First-principles data

compound	theory	remark	0 K thermochemical limit for the reaction [eV]
gas-phase dissociative ionization e⁻ + In(CH2Ph)Cl2 → InCl2 + CH2Ph⁺ + 2 e⁻	ωB97M-V//ωB97X-D3(BJ)	not checked against measurements	9.34
gas-phase dissociative electron attachment e⁻ + SnMeEt → SnMe + C2H5⁻	ωB97M-V//ωB97X-D3(BJ)	not checked against measurements	2.40
gas-phase dissociative ionization e⁻ + TeHPh → TeH + Ph⁺ + 2 e⁻	B2GP-PLYP-D3(BJ)//ωB97X-D3(BJ)	not checked against measurements	10.88
electron ionization of gaseous W(CO)(NO) with neutral loss of W(NO) to leave CO⁺ and 2 free electrons	PBE0-D3(BJ)//ωB97X-D3(BJ)	not checked against measurements; a ground state's spin is unsure	15.74
the gas-phase dissociative electron attachment e⁻ + SnEtCl2 → SnCl2⁻ + C2H5	CCSD(T)//ωB97X-D3(BJ)	not checked against measurements	-0.73
the gas-phase dissociative electron attachment e⁻ + SiCl3(NEt2) → SiCl2(NEt2) + Cl⁻	r²SCAN-D4//ωB97X-D3(BJ)	not checked against measurements	1.03
gas-phase dissociative electron attachment e⁻ + BMe(NH2)2 → B(NH2)2 + CH3⁻	PBE0-D3(BJ)//ωB97X-D3(BJ)	not checked against measurements	4.41
electron-attachment-induced fragmentation of vapor-phase SbH2I into SbHI⁻ and neutral H	ωB97M-V//ωB97X-D3(BJ)	not checked against measurements	0.84
the gas-phase ion-pair formation e⁻ + Si(NEtMe)(OMe)3 → Si(OMe)3⁻ + NEtMe⁺ (rearranged) + e⁻	B2GP-PLYP-D3(BJ)//ωB97X-D3(BJ)	not checked against measurements	8.22
gas-phase dissociative ionization e⁻ + BHMe → BMe + H⁺ + 2 e⁻	ωB97M-V//ωB97X-D3(BJ)	not checked against measurements	16.50
gas-phase ion-pair formation e⁻ + HfCp2F → HfCpF⁺ + Cp⁻ + e⁻	B2GP-PLYP-D3(BJ)//ωB97X-D3(BJ)	not checked against measurements	9.27
gas-phase ion-pair formation e⁻ + Hf(tBu)(OMe)3 → Hf(OMe)3⁺ + tBu⁻ + e⁻	ωB97M-V//ωB97X-D3(BJ)	not checked against measurements	9.02
the gas-phase dissociative electron attachment e⁻ + AsO2Br → AsO2 + Br⁻	ωB97M-V//ωB97X-D3(BJ)	not checked against measurements	-1.25
Ru⁻ + NH3 channel in DEA to Ru(NH3) in the gas phase	r²SCAN-D4//ωB97X-D3(BJ)	not checked against measurements; a ground state's spin is unsure; an atom's spin-orbit lowering may be too small	-0.39
SeO⁺ + OH + 2e⁻ channel in electron ionization of gas-phase SeO(OH)	ωB97M-V//ωB97X-D3(BJ)	not checked against measurements	12.57
dissociative electron attachment to gas-phase Cr(OH)2 producing Cr(OH)⁻ and OH	CCSD(T)//ωB97X-D3(BJ)	not checked against measurements	3.51
GeH3⁻ formation from GeH2(GeH3) by gas-phase DEA with loss of neutral GeH2	ωB97M-V//ωB97X-D3(BJ)	not checked against measurements	0.17
electron-attachment-induced fragmentation of vapor-phase Si2Cl6 into Si(SiCl3)Cl2⁻ and neutral Cl	B2GP-PLYP-D3(BJ)//ωB97X-D3(BJ)	not checked against measurements	1.48
the gas-phase dissociative ionization e⁻ + InMe(SiMe3) → In(SiMe3) + CH3⁺ + 2 e⁻	PBE0-D3(BJ)//ωB97X-D3(BJ)	not checked against measurements	11.44
gas-phase dissociative electron attachment e⁻ + GeCl2(NEtMe) → GeCl2⁻ + NEtMe	r²SCAN-D4//ωB97X-D3(BJ)	not checked against measurements	-0.29
reaction PHCl2(g) + e⁻ → PCl2⁺(g) + H⁻(g) + e⁻	CCSD(T)//ωB97X-D3(BJ)	not checked against measurements	10.93
the gas-phase dissociative ionization e⁻ + GeH2(PH3) → GeH(PH3) + H⁺ + 2 e⁻	r²SCAN-D4//ωB97X-D3(BJ)	not checked against measurements	16.43
gas-phase dissociative electron attachment e⁻ + TeEtF → TeEt + F⁻	PBE0-D3(BJ)//ωB97X-D3(BJ)	not checked against measurements	0.25
gas-phase dissociative electron attachment e⁻ + GeMe(OH)2 → GeMe(OH)⁻ + OH	PBE0-D3(BJ)//ωB97X-D3(BJ)	not checked against measurements	2.40